bare monoclinic HfO2(-111), O atom (bonded to H and O, and to Hf of the surface; donating an H bond to O) of intact adsorbed H2O2, coverage 0.76 per nm² by HSE06 ΔSCF on r2SCAN+rVV10 geometries (remark: not checked against measurements; at best metastable, as a reacted form is lower; less sure, as electrons probably drifted into a level that the hole pulls down) => ΔEB(O 1s) relative to gas-phase H₂O₂ (O bonded to H and O) -2.55 eV
amorphous HfO2 on amorphous SiO2, O atom (bonded to 4 Hf at 2.06 to 2.44 Å; 4.1 Å from the defect's centre; 2.8 Å into the amorphous HfO2 from the interface) at interstitial O (charge -2; 0.3 Å into the amorphous SiO2 from the interface) in a stack by PBEsol ΔSCF on HSE06 geometries (remark: atoms' shifts narrowly missed their lab check; one small model of the interface; includes a wider rearrangement of the stack; atoms move off their sites) => O 1s binding energy shift relative to the average inside the defect-free amorphous HfO₂ -0.40 eV, initial-state (IS) core-level shift ΔEIS of O 1s, with the mean binding energy inside the defect-free amorphous HfO₂ taken as zero -0.29 eV, O 1s binding energy shift arising from final-state effects, relative to the average line inside the amorphous HfO₂ in the absence of the defect -0.11 eV